First-principles data

Calculations on a Fe<sub>Ti</sub> center in anatase (TiO<sub>2</sub>) (charge -2, spin 2, about D2d symmetry, nucleus: Ti with 6 O at 1.87 to 2.02 Å, 3.02 Å from the atom with the most spin, mean of 4 alike) with hybrid DFT (HSE06) (remark: not checked against measurements) yield a ⁴⁷Ti quadrupolar coupling constant of 3.87 MHz and an EFG asymmetry parameter η of 0.68.